Task: estimate the HSE06 result for AgTi (Pmma) (+2.4% equibiaxial strain in (010)).
Answer: calculated band gap 0.00 eV

Task: estimate the r²SCAN result for B5N2As2Sb (R3m).
Answer: cell volume per atom 11.6 A^3/atom

Task: estimate the PBEsol result for Pb5STe4 (C2/m) (remark: doubtful).
Answer: average electron effective mass 0.12 mₑ

Task: estimate the rVV10 result for TiPtS3Se (P3m1) (-0.8% biaxial strain in the (0001) plane).
Answer: lowest zone-centre optic mode frequency (negative when imaginary) 34.21 cm⁻¹

Q: What does vdW-DF give for Mn2NbTa (P4/mmm)?
A: The cell volume per atom is 14.8 A^3/atom.

Q: What does optB86b-vdW give for BaSb2Te4 (R-3m)?
A: The E_form is -0.54 eV atom⁻¹.

Task: estimate the PBEsol result for Al3PdSr (I4mm) (+2.25% [001]/[110] shear strain) (remark: without LO-TO splitting).
Answer: highest-frequency Γ mode without LO–TO splitting 312 cm⁻¹

Task: estimate the PBEsol result for wurtzite BeTe (P63mc).
Answer: cell volume per atom 22.0 A^3/atom

Task: estimate the PBEsol result for Al2InNP2 (P3m1) (P = 16 GPa).
Answer: lowest zone-centre optic mode frequency (negative when imaginary) 34.35 cm⁻¹, directionally averaged lattice thermal conductivity κL at 300 K 17.21 W m-1 K-1, in-plane (⊥ c) lattice thermal conductivity at 300 K 20.63 W m-1 K-1, lattice thermal conductivity in the c direction at 300 K 10.38 W m-1 K-1 and average lattice thermal conductivity of the isotopically pure crystal at 300 K 17.23 W m-1 K-1

Q: What does PBEsol give for SnInBaH (P3m1)?
A: The calculated Eg (direct) is 0.404 eV.

Task: estimate the r²SCAN result for Ti2Zr2GeSi (P4mm) (+1% equibiaxial strain in (001)).
Answer: cell volume per atom 18.1 A^3/atom

Task: estimate the r²SCAN-L result for ZnRhCuSi (F-43m).
Answer: average DOS within approximately ±0.2 eV of the Fermi level 0.428 states/eV per atom and average band velocity magnitude at EF 7.161 10⁵ m/s

Task: estimate the r²SCAN result for HgSr2Ge (Fm-3m).
Answer: E_form -0.65 eV atom⁻¹

Task: estimate the PBEsol result for Ta3Ru4Cu (Pmmm) (+3% uniaxial strain along [001]).
Answer: lowest zone-centre optic mode frequency (negative when imaginary) 73.46 cm⁻¹

Task: estimate the HSE06 result for MgPd2Zr (Fm-3m).
Answer: calculated band gap 0.00 eV

Task: estimate the rSCAN result for SnSi3 (R3m) (in the GeSi3 lattice).
Answer: calculated band gap 0.00 eV

Task: estimate the GFN1-xTB (tight binding) result for InB4N3P2 (Cm).
Answer: calculated band gap 0.00 eV

Q: What does mBJ give for Mg5S2Se3 (Imm2)?
A: The hole eff. mass (directional harmonic avg.) is 0.992 mₑ.

Task: estimate the PBEsol result for BiCr2AgF8 (I422) (remark: without LO-TO splitting).
Answer: highest-frequency Γ mode without LO–TO splitting 476 cm⁻¹

Task: estimate the r²SCAN result for MoCaN2 (P6_3/mmc).
Answer: ρ_calc 6.067 g/cm³, average nearest-neighbour interatomic distance 2.199 Å, unit-cell parameter a 3.019 Å, unit cell dimension c 11.37 Å and average distance from the Ca site to its 6 nearest neighbors 2.362 Å

Task: estimate the r²SCAN+D3(BJ)-ATM result for NbMoY2Si2 (P-4m2) (remark: doubtful: the cells may be in different spin or electronic states, so their differences needn't come from the stated change).
Answer: average DOS within approximately ±0.2 eV of the Fermi level 0.416 states/eV per atom

Task: estimate the PET-OMat-S+D3(BJ) (machine-learned potential) result for Ga5InSb6 (P3m1).
Answer: arithmetic mean of the Voigt and Reuss shear moduli 24.90 GPa, isotropic Young's modulus in the Voigt–Reuss–Hill (VRH) scheme 63.75 GPa, C11 82.56 GPa, C12 34.87 GPa, C13 25.61 GPa and C33 98.38 GPa

Q: What does PBEsol give for Sr2OI2 (Ibam)?
A: The lowest zone-centre optic mode frequency (negative when imaginary) is 47.45 cm⁻¹, the average high-frequency dielectric constant is 4.115 and the long-wavelength index of refraction (isotropic average) is 2.029.

Q: What does PBEsol give for Ca2SrBaP2O (I4mm) (uniaxial strain ε = +1% along [001]) (remark: without LO-TO splitting)?
A: The highest-frequency Γ mode without LO–TO splitting is 387 cm⁻¹.

Q: What does PBEsol give for ZnCd3STe3 (R3m)?
A: The calculated Eg (direct) is 0.260 eV.

Task: estimate the PET-OMat-S (machine-learned potential) result for MgScPt (I4mm).
Answer: E_form -0.78 eV atom⁻¹

Task: estimate the r²SCAN result for Cd3ZnTe4 (Pmm2) (remark: without LO-TO splitting).
Answer: highest-frequency Γ mode without LO–TO splitting 169 cm⁻¹

Q: What does r²SCAN give for MoN2 (molybdenum dinitride) (P-6m2)?
A: The unit-cell parameter a is 2.909 Å, the unit cell dimension c is 3.881 Å, the ρ_calc is 7.235 g/cm³, the average nearest-neighbour interatomic distance is 1.626 Å, the shortest Mo–neighbor distance in the first coordination shell is 2.090 Å and the first-shell Mo bond distance (max.) is 2.090 Å.

Q: What does r²SCAN+rVV10 give for Hg2WO4 (C2/c)?
A: The E_form is -1.52 eV atom⁻¹.
Measurements on Hg2WO4 (phase not stated) find a formation enthalpy of -958 kJ/mol (298 K).

Task: estimate the r²SCAN result for Mg2YIr2 (I4/mmm) (on the lattice of Mg2YFe2) (remark: without LO-TO splitting).
Answer: highest-frequency Γ mode without LO–TO splitting 338 cm⁻¹

Q: What does r²SCAN give for Al5GaP5As (Cm) (P = 1 GPa)?
A: The static dielectric constant κ is 9.9.

Task: estimate the r²SCAN+rVV10 result for Cs2TeCl4I2 (I4/mmm) (P = 1.5 GPa).
Answer: cell volume per atom 33.2 A^3/atom